Calculated properties

When an O atom (neighbours Ga at 1.80 Å (which has 3 O), Ga at 1.86 Å (4 O), Zn at 2.01 Å (4 O); 2.18 Å from the defect) at an O vacancy (charge +2; the missing O was bonded to 1 In, 1 Ga and 1 Zn; nearest metals Zn at 1.9 Å, In at 2.2 Å, Ga at 2.5 Å, Ga at 3.2 Å and Ga at 3.3 Å) in low-density amorphous structure of InGaZnO4 at 4.75 grams per cubic centimetre is calculated with HSE06 on r2SCAN geometries (remark: such values missed their lab check; a learned potential made the glass), the C_Q(¹⁷O) is 4.77 MHz and the EFG asymmetry parameter η is 0.48.